| Crystal | Symmetry | Method | Result |
|---|---|---|---|
| monoclinic Ba₃Pt₂Sb₄ | C2/m, #12 | r²SCAN+rVV10 | density of electronic states at εF 0.35 per eV per atom |
| monoclinic MgV₂O₆ (magnesium metavanadate) | C2/c, #15 | r2SCAN | effective electron mass in the c direction 2.7 m₀; electron effective mass along the b axis 10 m₀; effective electron mass along a* 30 m₀ |